Formula; Space group; Theory; Result
PdIrSe4; P2/m; r2SCAN+rVV10; "nearest neighbours (Ir–Se) 2.47 Å; nearest neighbours (Pd–Se) 2.50 Å"
La3Zn2Al; P-3m1; r²SCAN; "nearest neighbours (La–Zn) 3.25 Å; nearest neighbours (La–Al) 3.27 Å"